DFT results

Crystal  Symmetry  Functional  Remark  Polycrystalline shear wave velocity [km s⁻¹]  ΘD (elastic) [K]
ordered EuMg₂Si₀.₅Ge₁.₅  Amm2  PET-OMat-S (machine-learned potential)  -  2.466  288.7
CaLi₂S₆Y₃  C2/m  DFT-r2SCAN  -  3.446  411.7
ordered Mg₀.₅Zn₀.₃₇₅Cd₀.₁₂₅Te  C2  PET-OMat-S+D3(BJ) (machine-learned potential)  -  1.781  188.8
ordered MnCoSi₀.₅Ge₀.₅  Pmn2₁  PET-OMat-S (machine-learned potential)  -  3.068  440.7
MgMnNi2N  P4/mmm  DFT-r2SCAN  -  3.482  511.6
Co₈V  I4/mmm  DFT-PBEsol  doubtful  3.620  548.8
Cu₃S₅Sc₃Se  P31m  DFT-r2SCAN  -  3.032  381.0
Rb4O8ICl3  Imm2  MACE-MPA-0 (machine-learned potential)  -  1.628  191.8
ordered Cd₀.₅Hg₀.₅S₀.₅Se₀.₂₅Te₀.₂₅  Amm2  PET-OMat-S (machine-learned potential)  -  1.493  161.1
Lu₃NiPb₃Pd₂  P6̄  SevenNet-l3i5 (machine-learned potential)  -  1.321  159.4
ordered LaZnSi₀.₂₅Ge₀.₇₅  C2  DFT-r2SCAN  -  2.939  340.2
RbKMg2BiSb  Imm2  PET-OMAD-S (machine-learned potential)  -  1.722  177.2
Ca3HfTi2Ir3Ga3  Imm2  PET-OMat-S+D3(BJ) (machine-learned potential)  -  2.259  295.7
Sr5Ca3Ni4  P1  PET-OMat-S (machine-learned potential)  -  1.788  184.3
ordered Mg₀.₅Cd₀.₅S₀.₂₅Te₀.₇₅  Cm  DFT-PBEsol  -  1.716  183.2
Al₈HfIrTi  I4/mmm  PET-OMat-S (machine-learned potential)  -  3.344  433.0
Ba₃Fe₂O₉Ru  P3̄m1  DFT-PBEsol  -  3.556  512.0
AgAu₃Rh₂Zn₆  I4mm  PET-OMAD-S (machine-learned potential)  -  1.766  243.2
Ga₄MoVZr  I4̄m2  PET-OMat-S (machine-learned potential)  -  3.375  441.8
Sr3CaZn4O8  Pm  MACE-MPA-0 (machine-learned potential)  -  3.076  423.5
As₂S₂Se₂Sr  P1  DFT-PBEsol  -  1.371  153.3
Pt4SeS3  Pm-3m  DFT-PBEsol  -  1.677  224.5
CuInSSe  Cc  DFT-PBEsol  -  2.142  254.3
Co₂Nb₃RuSi₃  Amm2  MACE-MPA-0 (machine-learned potential)  -  3.544  490.5
AgCl₆LiMnPb  R3  PET-OMat-S (machine-learned potential)  -  1.553  176.2
Al₃Ca₂Ge₂PdSr  Amm2  DFT-r2SCAN  -  3.280  389.6
ordered AgAlS₀.₅Se₁.₅  C2  DFT-PBEsol  -  1.898  222.6
LaYTa2O8  C2  MACE-MPA-0+D3(BJ) (machine-learned potential)  -  2.963  418.4
ordered CsZn₀.₇₅Cd₀.₂₅As  I4̄2m  PET-OMAD-S (machine-learned potential)  -  1.755  189.1
ordered CuInTe₀.₅Se₀.₅S  P1  PET-OMat-S+D3(BJ) (machine-learned potential)  -  1.931  224.8
ordered Ba₂.₅Sr₀.₅Pd₂Cd₂  C2/m  PET-OMat-S (machine-learned potential)  -  1.445  149.9
Al₆Mo₂ScTi₇  C2  PET-OMAD-S (machine-learned potential)  -  3.114  413.0